| compound | space group | functional | result |
|---|---|---|---|
| LaPd2ZnAl | P4/nmm | r²SCAN | elastic constant C11 128 GPa; elastic constant C12 72.9 GPa; elastic constant C13 93.1 GPa; elastic constant C33 123 GPa; elastic constant C44 21.3 GPa; elastic constant C66 8.4 GPa |
| CaMg | Pm-3m | r²SCAN | elastic constant C11 34.8 GPa; elastic constant C12 22.5 GPa; elastic constant C44 28.8 GPa |
| FeRh6Ga | C2/m | r²SCAN | elastic constant C46 6.7 GPa |
| m-disilver dimolybdate | - | r²SCAN | elastic constant C46 2.9 GPa |
| Ti2PtCuGa2 | P-6m2 | r²SCAN | elastic constant C11 297 GPa; elastic constant C12 129 GPa; elastic constant C13 83.2 GPa; elastic constant C33 218 GPa; elastic constant C44 57.6 GPa |
| Cu2MnSnSeS3 | Cm | r²SCAN | elastic constant C11 114 GPa; elastic constant C12 37.3 GPa; elastic constant C13 57.5 GPa; elastic constant C22 111 GPa; elastic constant C23 58.7 GPa; elastic constant C33 90.3 GPa |
| Rb2Ca2Si3O9 | Pc | r²SCAN | elastic constant C44 33.0 GPa; elastic constant C55 30.2 GPa; elastic constant C66 29.5 GPa; elastic constant C15 0.2 GPa; elastic constant C25 -8.2 GPa; elastic constant C35 -6.0 GPa |
| SrCaPdAu | Amm2 | r²SCAN | elastic constant C11 74.2 GPa; elastic constant C12 39.2 GPa; elastic constant C13 42.0 GPa; elastic constant C22 64.7 GPa; elastic constant C23 29.2 GPa; elastic constant C33 76.7 GPa |
| Ta5Ge3 | I4/mcm | r²SCAN | elastic constant C11 397 GPa; elastic constant C12 117 GPa; elastic constant C13 142 GPa; elastic constant C33 340 GPa; elastic constant C44 118 GPa; elastic constant C66 115 GPa |
| HfTi2N2 | Immm | r²SCAN | elastic constant C11 420 GPa; elastic constant C12 99.1 GPa; elastic constant C13 111 GPa; elastic constant C22 491 GPa; elastic constant C23 122 GPa; elastic constant C33 355 GPa |
| CoNi5Al6 | Cmmm | r²SCAN | elastic constant C44 139 GPa; elastic constant C55 138 GPa; elastic constant C66 47.4 GPa |
| Y4CoZn | C2/c | r²SCAN | elastic constant C44 20.4 GPa; elastic constant C55 24.9 GPa; elastic constant C66 18.3 GPa; elastic constant C15 8.3 GPa; elastic constant C25 -1.7 GPa; elastic constant C35 -10.1 GPa |
| AuTeO4 | C2/m | r²SCAN | elastic constant C46 31.7 GPa |
| Cu3Co3Te2O16 | P1 | r2SCAN+U | elastic constant C11 239 GPa; elastic constant C12 78.1 GPa; elastic constant C13 83.0 GPa; elastic constant C22 213 GPa; elastic constant C23 79.5 GPa; elastic constant C33 220 GPa |
| MgV4O10 | Pm | r2SCAN+U | elastic constant C11 193 GPa; elastic constant C12 64.2 GPa; elastic constant C13 41.1 GPa; elastic constant C22 267 GPa; elastic constant C23 77.7 GPa; elastic constant C33 93.4 GPa |
| TiCoGe | P-62m | r²SCAN | elastic constant C11 264 GPa; elastic constant C12 91.5 GPa; elastic constant C13 138 GPa; elastic constant C33 254 GPa; elastic constant C44 111 GPa |